Simulation summary

[r²SCAN] Sb1 Sc2 Sn1 in Cmcm, no. 63: atomic volume = 24.7 Å³ per atom
[HISS] Cu1 Dy1 Pb1 in P42/mmc, no. 131 (remark: doubtful: the cells may be in different spin or electronic states, so their differences needn't come from the stated change): electronic density of states near the Fermi level (within about 0.4 eV) = 0.489 states/eV per atom, electron spin polarization in an energy window around EF = 5.33 %, highest spin magnetic moment among all atomic sites = 5.097 μ_B